compound  space group  theory  remark  electron effective mass [m₀]
KNa2Cu3P2  R-3m  r2SCAN  doubtful  0.21
HfGeO4  I4_1/amd, no. 141  MGGAC  -  0.48
Ba3Lu2O6  I4/mmm, no. 139  r²SCAN-L  -  1.17
Al3As3Si3SeS2  P31m, no. 157  rVV10  doubtful  0.47